First-principles data

Q: What does r2SCAN give for a (001)-oriented film of Ge₆Ta₂Ti (thickness ≈ 14 Å, indexed as {0001} in the underlying hexagonal cell, Zr substituted for the outermost Ta)?
A: The work function Φ is 3.50 eV.

Q: What does TASK give for an AgO₆V₂(100) slab (space group P-1) (t_film = 10.4 Å)?
A: The largest atomic spin magnetic moment is 0.459 μB.

Q: What does AM05 give for Mg3Y3LuCo2 (space group Pm)?
A: The DOS within ~0.4 eV of EF is 0.927 states/eV per atom.

Q: What does PBEsol give for a neutral Ti-on-Al antisite defect in Al₂C₃Nb₂Ti₃ (space group R-3m) (40-atom supercell)?
A: The DOS within ~0.4 eV of EF is 0.430 states/eV per atom.